amorphous Zr2Al2O7, one He atom, at one cell's lowest site, centred 2.29 Å from the nearest atom of the undisturbed glass, closest contact He to O 2.38 Å
functional: r²SCAN+rVV10
remark: not checked against measurements; a learned potential made the glass
solution energy (from the free gas, negative if bound): 0.21 eV
zero-point correction to the solution energy: 0.05 eV

gas-phase ion-pair formation e⁻ + ZrMeF → ZrF⁺ + CH3⁻ + e⁻
functional: B2GP-PLYP-D3(BJ)//ωB97X-D3(BJ)
remark: not checked against measurements; a ground state's spin is unsure
thermochemical threshold energy at 0 K: 9.67 eV

the gas-phase dissociative electron attachment e⁻ + GeHI3 → GeHI2⁻ + I
functional: ωB97M-V//ωB97X-D3(BJ)
remark: not checked against measurements
thermochemical threshold energy at 0 K: -0.84 eV

a-HfO2 functionalized with OH at 6.7 groups/nm², intact adsorbed aniline, 0.84 nm⁻² coverage
functional: r²SCAN on r²SCAN+rVV10 geometries
remark: one small patch, and a learned potential made the glass
shift of the vacuum level by the adsorbate (relative to the adsorbate-free surface): -0.46 eV

ruthenium aluminide (space group Pm-3m, No. 221), substitutional Cr on the Al sublattice at an anti-phase boundary on (112), R = 1/2[11-1], after in-plane sliding away from the ideal structure
functional: r2SCAN meta-GGA
remark: this method probably overstates the magnetism
Bader charge of Cr (on the site nearest the fault plane): 0.59 e
distance from Cr to its nearest atom (on the site nearest the fault plane): 2.506 Å
Bader charge of Cr (far from the fault): 0.92 e
distance from Cr to its nearest atom (far from the fault): 2.577 Å
relaxation volume (far from the fault): -0.1 Å³

the gas-phase dissociative electron attachment e⁻ + Ni(CO)2(PF3) → Ni(CO)2 + PF3⁻
functional: B2GP-PLYP-D3(BJ)//ωB97X-D3(BJ)
remark: not checked against measurements
thermochemical threshold energy at 0 K: 1.88 eV

hydroxylated bixbyite In2O3(111), with 3.4 bridging OH per nm², after replacing 2.3 OH per nm² by Cl, reaction OH(surface) + HCl(g) → Cl(surface) + H2O(g), 1.78 nm² cell
functional: HSE06//r²SCAN+rVV10
remark: not checked against measurements
mean reaction energy (from zero up to this coverage): -0.90 eV
mean reaction energy (from 1.1 per nm² up to this coverage): -0.76 eV

polar o-Hf0.5Zr0.5O2 with 6.25% of the cations replaced by Sc and 1.56% of the O sites left vacant as compensation, (001) thin film under +3% biaxial strain, one quasirandom Hf15Zr15Sc2O63 supercell
functional: r²SCAN+rVV10
effective coordination number of O: 3.3
mean bond length of O: 2.149 Å

amorphous In-Ga mixed oxide with a molar In-to-Ga ratio of 3:1, In atom (bonded to 6 O; 3.06 Å from the defect) at interstitial H (charge -1; as H on metal; nearest metals In at 1.8 Å, In at 2.1 Å, In at 3.1 Å, In at 3.5 Å and In at 3.7 Å)
functional: HSE06 on r²SCAN geometries
remark: such values missed their lab check, which had only other elements; a learned potential made the glass; usually not the lowest form at this charge
quadrupole coupling C_Q of ¹¹⁵In: 167 MHz

zinc-blende AlAs (space group F-43m), Ru on Al's site
functional: DD-RSH-CAM
emission width at 300 K (electron capture at charge +1): 0.28 eV

gaseous HfCp(OMe)3, name: (cyclopentadienyl)trimethoxohafnium
functional: binary-encounter-Bethe (BEB) theory on Hartree-Fock orbitals with an ωB97M-V threshold
remark: not checked against measurements; Hartree-Fock's electronic state may differ from DFT's
total electron-impact ionization cross section at 10 eV: 0.412 Å²
total electron-impact ionization cross section at 12 eV: 1.28 Å²
total electron-impact ionization cross section at 15 eV: 3.49 Å²
total electron-impact ionization cross section at 20 eV: 8.68 Å²
total electron-impact ionization cross section at 30 eV: 17.2 Å²
total electron-impact ionization cross section at 50 eV: 24.7 Å²

a 4-atom Ru cluster on Cu(111), unreacted with the surface
functional: r²SCAN+rVV10
remark: this method missed its lab check; its magnetic state differs between methods
energy of the heaped or upright form less the flat-lying form: 1.75 eV